Simulation summary

formula  space group  functional  result
La6Ag5Sn  Immm  r2SCAN  La 5d orbital occupancy per atom 2.2; occupied La 5d band centre relative to EF -1.82 eV; La 4f orbital occupancy per atom 0.1; occupied La 4f band centre relative to EF -1.44 eV; Ag 4d orbital occupancy per atom 9.7; occupied Ag 4d band centre relative to EF -5.06 eV
rhombohedral Ba3GdS6Sc  R-3c, #167  r²SCAN+rVV10 shifted to the HSE06 gap  long-wavelength index of refraction 2.33; clamped-ion dielectric permittivity ε(∞) 5.43; refractive index at 589 nm 2.47; birefringence Δn at long wavelengths 0.115; birefringence Δn at 589 nm 0.176; reciprocal dispersive power 11
triclinic C11H9Cl2NO5  P-1, #2  r²SCAN+rVV10  Vzz at the N nucleus 1.93 ×10²¹ V/m²; η of the EFG at N 0.74; magnitude of the N quadrupole coupling constant 0.956 MHz; highest NQR transition frequency for N 0.893 MHz
tetragonal AlGa4Zn4  I4/mmm, #139  r2SCAN  Al 3p orbital occupancy per atom 2.1; occupied Al 3p band centre relative to EF -4.91 eV
orthorhombic Pb4Se3Te  Cmmm, #65  r²SCAN+rVV10  E above hull 14 meV/atom; cohesive energy Ec 3.49 eV atom⁻¹; crystal density 8.19 g/cm^3; ΔEf with SOC -0.509 eV atom⁻¹
rhombohedral Mg2Pt3Ti2  R3m, #160  r2SCAN  cohesive energy with SOC 4.87 eV atom⁻¹
Ga2Sn2S5  Pna21  r2SCAN  Pugh's ratio B/G 1.63; longitudinal sound velocity 3.47 km/s; vt 2.02 km/s; mean sound velocity vm 2.24 km/s; characteristic Debye temperature Θ 231 K; glass limit of κ_lat 0.50 W m⁻¹ K⁻¹
hexagonal MoOs3  P6_3/mmc, #194  r2SCAN  Mo 4d orbital occupancy per atom 5.2; occupied Mo 4d band centre relative to EF -3.01 eV; Os 5d orbital occupancy per atom 6.8; occupied Os 5d band centre relative to EF -3.33 eV
orthorhombic Hf3P4V4  Immm, #71  r2SCAN  nearest-neighbour V–P distance 2.35 Å; nearest-neighbour Hf–P distance 2.63 Å
Mn4Pd5Au  C2/m  r2SCAN  cell volume per atom 15.1 Å^3/atom
clinopyroxene CaGe2O6Zn  -  r2SCAN  avg. Bader vol. (Ca) 11.7 Å³; avg. Bader vol. (Zn) 8.7 Å³; avg. Bader vol. (Ge) 7.8 Å³; avg. Bader vol. (O) 13.9 Å³
monoclinic O6RhWYb2  C2/m, #12  r²SCAN+U  cell volume per atom 12.5 Å^3/atom
cubic GdO6Ra2Sb  Fm-3m, #225  r2SCAN  cell volume per atom 15.8 Å^3/atom
tetragonal Al2Rh3Ta  P4/mmm, #123  r2SCAN  Vzz at the Ta nucleus -3.41 ×10²¹ V/m²; η of the EFG at Ta 0.00; magnitude of the Ta quadrupole coupling constant 262 MHz; highest NQR transition frequency for Ta 56.1 MHz; Vzz at the Al nucleus -0.13 ×10²¹ V/m²; η of the EFG at Al 0.00
ScVRu  Cmcm  r2SCAN  nearest-neighbour V–Ru distance 2.51 Å; nearest-neighbour Sc–Ru distance 2.71 Å
monoclinic NiCrO4·H2O  C2/c, #15  r²SCAN+U  electron density-of-states effective mass 4.5 m0; effective density of states at the conduction band edge at 300 K 2.4e+20 cm^-3; E(next same-spin CB) − E(lowest CB) 0.17 eV; effective mass of a hole (m*h) 3.0 m0; hole DOS mass mdh 5.3 m0; NV (300 K) 3e+20 cm^-3
Cd(SH)2  P-1  r²SCAN+rVV10  energy separation between the two highest valence bands 0.27 eV
tetragonal Cr4Mn  I4/m, #87  r2SCAN  first-neighbor distance r(Cr–Cr) 2.58 Å; nearest-neighbour Cr–Mn distance 2.60 Å
triclinic C16H26NiO2S4  P-1, #2  r²SCAN+rVV10  average partial charge on nickel by Bader partitioning 0.58 e; average partial charge on hydrogen by Bader partitioning 0.01 e; average partial charge on carbon by Bader partitioning 0.08 e; average partial charge on oxygen by Bader partitioning -1.14 e; average partial charge on sulfur by Bader partitioning 0.02 e
cubic In3IrK  Pm-3m, #221  r2SCAN  ε2 at 3 eV excluding the intraband (Drude) term 12; ε2 at 5 eV excluding the intraband (Drude) term 4.8
orthorhombic BaCa2O7Zr2  Imm2, #44  r2SCAN  Vzz at the Ba nucleus -4.51 ×10²¹ V/m²; η of the EFG at Ba 0.32; magnitude of the Ba quadrupole coupling constant 25.7 MHz; highest NQR transition frequency for Ba 13.1 MHz; Vzz at the Ca nucleus 3.14 ×10²¹ V/m²; η of the EFG at Ca 0.13
orthorhombic As2Ba8P3  Cmmm, #65  r²SCAN+rVV10  Ba 5d contribution to N(EF) in states per eV per Ba atom 0.22; As 4s contribution to N(EF) in states per eV per As atom 0.003; As 4p contribution to N(EF) in states per eV per As atom 0.073; P 3p contribution to N(EF) in states per eV per P atom 0.061
Li2BeH4  I-42m  r2SCAN  electron density-of-states effective mass 0.84 m0; effective density of states at the conduction band edge at 300 K 1.9e+19 cm^-3; spacing of the two lowest CBs 0.72 eV; effective mass of a hole (m*h) 1.1 m0; hole DOS mass mdh 1.1 m0; NV (300 K) 3e+19 cm^-3
cubic AlFeV6  Pm-3, #200  r2SCAN  V 3d contribution to N(EF) in states per eV per V atom 0.66; Fe 3d contribution to N(EF) in states per eV per Fe atom 0.35; Al 3p contribution to N(EF) in states per eV per Al atom 0.094